We ran the Bethe-Salpeter equation for an X-ray absorption spectrum (on r2SCAN's bands) on Sc₃AlO₆ in R3̄ (element: O, site: O2) and found that its O K-edge XANES first-peak cross section (BSE) is 1.61 Mb.